Ba3Sn2O5S2 (space group I4/mmm)
functional: r²SCAN+rVV10
crystal density: 6.17 g/cm3
decomposition energy ΔE<sub>d</sub> (compound minus competing phases): 27 meV/atom
cohesive energy: 5.19 eV/atom

CaMg6Zn3 (space group P63mc)
functional: DFT-r2SCAN
crystal density: 2.87 g/cm3
decomposition energy ΔE<sub>d</sub> (compound minus competing phases): 117 meV/atom
cohesive energy: 1.69 eV/atom
DOS at E<sub>F</sub>: 0.45 per eV per atom

Al<sub>12</sub>La<sub>3</sub>Sb<sub>14</sub> (space group P-3m1), spin-restricted
functional: DFT-r2SCAN
crystal density: 4.64 g/cm3
cohesive energy: 3.58 eV/atom
DOS at E<sub>F</sub>: 0.135 per eV per atom

Nb<sub>5</sub>Ta<sub>2</sub>Hf (space group P4/mmm)
functional: DFT-r2SCAN
crystal density: 11.27 g/cm3
DOS at E<sub>F</sub>: 1.47 per eV per atom

Ca<sub>2</sub>O (space group Fm-3m)
functional: DFT-r2SCAN
crystal density: 2.97 g/cm3
decomposition energy ΔE<sub>d</sub> (compound minus competing phases): 769 meV/atom
cohesive energy: 3.71 eV/atom

Ag2Au3Ga (space group C2/c)
functional: DFT-r2SCAN
crystal density: 13.98 g/cm3
decomposition energy ΔE<sub>d</sub> (compound minus competing phases): 22 meV/atom
cohesive energy: 3.24 eV/atom
DOS at E<sub>F</sub>: 0.28 per eV per atom

alpha-lithium iridate
functional: r²SCAN+rVV10
crystal density: 7.97 g/cm3
decomposition energy ΔE<sub>d</sub> (compound minus competing phases): -5 meV/atom
cohesive energy: 4.82 eV/atom

HfSnO3 (space group R-3c), no spin
functional: DFT-r2SCAN
crystal density: 8.40 g/cm3
cohesive energy: 6.22 eV/atom

SrSc2Se4 (space group Pnma)
functional: r²SCAN+rVV10
crystal density: 4.78 g/cm3
decomposition energy ΔE<sub>d</sub> (compound minus competing phases): -28 meV/atom
cohesive energy: 5.15 eV/atom

Cu<sub>3</sub>O<sub>4</sub> (space group P2<sub>1</sub>/c)
functional: r²SCAN+U
crystal density: 5.55 g/cm3

HgZrHSCl (space group P3m1)
functional: r²SCAN+rVV10
crystal density: 6.02 g/cm3
decomposition energy ΔE<sub>d</sub> (compound minus competing phases): 38 meV/atom
cohesive energy: 3.92 eV/atom

GaCd<sub>2</sub>F<sub>7</sub> (space group P2<sub>1</sub>/c)
functional: DFT-r2SCAN
crystal density: 6.04 g/cm3
decomposition energy ΔE<sub>d</sub> (compound minus competing phases): 31 meV/atom
cohesive energy: 3.74 eV/atom